Calculated properties

* amorphous Si3N4, one H2 molecule, at one cell's bottleneck, in a ring of 4 Si and 4 N atoms, centred 1.8 Å from the nearest atom of the undisturbed glass, closest contact H to Si 1.87 Å: PBE0-D3(BJ) on r2SCAN+rVV10 geometries (remark: not checked against measurements; a learned potential made the glass; for the intact gas, which may also react with the glass) barrier to permeation (highest point of the easiest path through the glass, relative to the free gas) 2.95 eV, barrier to diffusion (highest point of the easiest path through the glass, relative to the lowest site) 2.88 eV
* amorphous porous organosilicate (SiCOH) with a 2:3 molar ratio of methyl groups to silicon (Si27C18O45H54 structural model), one He atom: r2SCAN+rVV10 (remark: not checked against measurements; the glass is a bond-switching model; in some cells the top is approximate, as no saddle converged) barrier to permeation (highest point of the easiest path through the glass, relative to the free gas, median over 5 cells) -0.01 eV, barrier to permeation with zero-point energy (highest point of the easiest path through the glass, relative to the free gas, median over 5 cells) 0.00 eV, barrier to diffusion (highest point of the easiest path through the glass, relative to the lowest site, median over 5 cells) 0.02 eV, barrier to diffusion with zero-point energy (highest point of the easiest path through the glass, relative to the lowest site, median over 5 cells) 0.01 eV
* carbon-bridged OSG (SiCOH) with bridging CH2:O = 1:3 (model Si32C16O48H32), one CO molecule, at one cell's bottleneck, in a ring of 12 Si, 3 C and 9 O atoms, centred 1.73 Å from the nearest atom of the undisturbed glass, closest contact C to H 2.29 Å: r2SCAN on r2SCAN+rVV10 geometries (remark: not checked against measurements; the glass is a bond-switching model) barrier to permeation (highest point of the easiest path through the glass, relative to the free gas) 0.36 eV, barrier to diffusion (highest point of the easiest path through the glass, relative to the lowest site) 0.46 eV
* a-SiC:H with 42 at.% H (modeled as Si40C44H60), one H2O molecule, at the limiting constriction of one model cell, a ring with 9 Si and 9 C, centered 1.56 Å from the closest atom of the gas-free glass, tightest contact H–H at 1.46 Å: PBE0-D3(BJ) on r2SCAN+rVV10 geometries (remark: not checked against measurements; the glass is a bond-switching model; a lower path may be missing) barrier to permeation (highest point of the easiest path through the glass, relative to the free gas) 1.01 eV, barrier to diffusion (highest point of the easiest path through the glass, relative to the lowest site) 1.45 eV
* amorphous SiBCN containing 8 atomic percent hydrogen (modeled as Si28B24N54C8H10), one N2 molecule, single-cell bottleneck, center-to-nearest-atom distance 1.69 Å in the pristine glass, closest approach 1.77 Å between N and H: r2SCAN on r2SCAN+rVV10 geometries (remark: not checked against measurements; the glass is a bond-switching model; for the intact gas, which may also react with the glass; what the saddle joins is unconfirmed; the top is approximate, as no saddle converged) barrier to permeation (highest point of the easiest path through the glass, relative to the free gas) 0.94 eV, barrier to diffusion (highest point of the easiest path through the glass, relative to the lowest site) 1.00 eV
* a-SiCN:H with 21 at.% H (modeled as Si46N32C26H28), one CH4 molecule: r2SCAN on r2SCAN+rVV10 geometries (remark: not checked against measurements; the glass is a bond-switching model; for the intact gas, which may also react with the glass) barrier to permeation (highest point of the easiest path through the glass, relative to the free gas, median over 5 cells) 3.21 eV
* densified amorphous SiO2, one NO molecule, at one cell's bottleneck, in a ring of 9 Si and 9 O atoms, centred 2.04 Å from the nearest atom of the undisturbed glass, closest contact N to O 2.23 Å: PBE0-D3(BJ) on r2SCAN+rVV10 geometries (remark: not checked against measurements; the glass is a bond-switching model; the search can miss sites where the gas takes an electron or reacts) barrier to permeation (highest point of the easiest path through the glass, relative to the free gas) 1.72 eV, barrier to diffusion (highest point of the easiest path through the glass, relative to the lowest site) 1.74 eV
* B- and P-doped silica glass with B:P:Si = 3:2:14 (simulated as Si28B6P4O75), one Ar atom, at one cell's bottleneck, in a ring of 5 Si, 3 B, 2 P and 10 O atoms, centred 1.95 Å from the nearest atom of the undisturbed glass, closest contact Ar to B 2.56 Å: r2SCAN+rVV10 (remark: not checked against measurements; the glass is a bond-switching model) barrier to permeation (highest point of the easiest path through the glass, relative to the free gas) 1.15 eV, barrier to diffusion (highest point of the easiest path through the glass, relative to the lowest site) 1.41 eV, zero-point correction to the barrier to permeation 0.02 eV
* non-crystalline Al2SiO5, one N2 molecule, at the bottleneck of one simulation cell, within a ring of 3 Al, 3 Si and 6 O, centered 1.59 Å from the nearest atom of the unperturbed glass, shortest contact N···O 2.37 Å: r2SCAN+rVV10 (remark: not checked against measurements; a learned potential made the glass; bonds of the glass change) barrier to permeation (highest point of the easiest path through the glass, relative to the free gas) 2.47 eV, barrier to diffusion (highest point of the easiest path through the glass, relative to the lowest site) 2.85 eV, zero-point correction to the barrier to permeation 0.07 eV
* a-SiCN:H with 39 at.% H (modeled as Si36N22C28H54), one NH3 molecule, bottleneck site of one cell, centred 1.84 Å from the nearest atom of the original gas-free glass, encircled by 13 Si, 10 C and 3 N ring atoms, nearest contact hydrogen to hydrogen at 2.01 Å: rev-vdW-DF2 on r2SCAN+rVV10 geometries (remark: not checked against measurements; the glass is a bond-switching model) barrier to permeation (highest point of the easiest path through the glass, relative to the free gas) 0.50 eV, barrier to diffusion (highest point of the easiest path through the glass, relative to the lowest site) 0.98 eV
* hydrogen-free a-SiOC containing 9 at.% carbon (Si42C10O64 cell), one Ne atom, at the bottleneck of one simulation cell, within a ring of 6 Si, 1 C and 5 O, centered 1.73 Å from the nearest atom of the unperturbed glass, shortest contact Ne···O 2.27 Å: PBE0-D3(BJ) on r2SCAN+rVV10 geometries (remark: not checked against measurements; the glass is a bond-switching model) barrier to permeation (highest point of the easiest path through the glass, relative to the free gas) 1.25 eV, barrier to diffusion (highest point of the easiest path through the glass, relative to the lowest site) 1.34 eV
* OSG network (SiCOH) of composition Si30C10O55H30 with a third as many CH3 groups as silicon atoms, one He atom, single-cell bottleneck, center-to-nearest-atom distance 1.97 Å in the pristine glass, closest approach 2.14 Å between He and H: r2SCAN on r2SCAN+rVV10 geometries (remark: not checked against measurements; the glass is a bond-switching model; what the saddle joins is unconfirmed; the top is approximate, as no saddle converged) barrier to permeation (highest point of the easiest path through the glass, relative to the free gas) 0.15 eV, barrier to diffusion (highest point of the easiest path through the glass, relative to the lowest site) 0.15 eV
* fluorosilicate glass (SiOF) with 7% F (modelled as Si36F8O68), one HF molecule, at one cell's bottleneck, centred 2.65 Å from the nearest atom of the undisturbed glass, closest contact H to O 2.19 Å: r2SCAN+rVV10 (remark: not checked against measurements; the glass is a bond-switching model; the gas only turns or shifts at the saddle) barrier to permeation (highest point of the easiest path through the glass, relative to the free gas) -0.26 eV, barrier to diffusion (highest point of the easiest path through the glass, relative to the lowest site) 0.22 eV, zero-point correction to the barrier to permeation 0.04 eV
* amorphous SiO2 (OH/Si = 1/6, modeled as Si36O75H6), one NH3 molecule, at one supercell's bottleneck, ringed by 10 Si and 10 O atoms and centred 2.21 Å from the nearest atom of the empty host, with a closest H–O contact of 2.02 Å: PBE0-D3(BJ) on r2SCAN+rVV10 geometries (remark: not checked against measurements; the glass is a bond-switching model; a lower path may be missing) barrier to permeation (highest point of the easiest path through the glass, relative to the free gas) 0.40 eV, barrier to diffusion (highest point of the easiest path through the glass, relative to the lowest site) 1.27 eV
* non-crystalline HfSiO4, one N2 molecule: rev-vdW-DF2 on r2SCAN+rVV10 geometries (remark: not checked against measurements; a learned potential made the glass; in some cells what the saddle joins is unconfirmed, or the top is approximate, as no saddle converged) barrier to permeation (highest point of the easiest path through the glass, relative to the free gas, median over 5 cells) 1.90 eV, barrier to diffusion (highest point of the easiest path through the glass, relative to the lowest site, median over 5 cells) 1.82 eV
* boron-doped amorphous silica (4 B per 15 Si, Si30B8O72 supercell), one Ar atom, at the bottleneck of one simulation cell, within a ring of 6 Si, 2 B and 8 O, centered 2.02 Å from the nearest atom of the unperturbed glass, shortest contact Ar···O 2.57 Å: PBE0-D3(BJ) on r2SCAN+rVV10 geometries (remark: not checked against measurements; the glass is a bond-switching model) barrier to permeation (highest point of the easiest path through the glass, relative to the free gas) 1.36 eV, barrier to diffusion (highest point of the easiest path through the glass, relative to the lowest site) 1.61 eV